Calculated properties

Within r2SCAN+rVV10 shifted to the HSE06 gap, Cl2 H1 N1 O4 S2 [P2₁/c] is found to have a refractive index n (λ → ∞) of 1.68, a high-frequency dielectric constant of 2.82, an index of refraction n for 589 nm light of 1.70, a birefringence Δn at long wavelengths of 0.087, a birefringence at 589 nm of 0.097 and an Abbe number of 50. O20 Ru4 Sr10 Ti1 [I4/mmm] was studied in r2SCAN meta-GGA, where its electric field gradient V_zz at Ti equals -0.40 ×10²¹ V/m², its η_Q(Ti) equals 0.00, its magnitude of C_Q(Ti) equals 2.39 MHz and its position of the highest-frequency peak in the titanium NQR spectrum equals 0.513 MHz.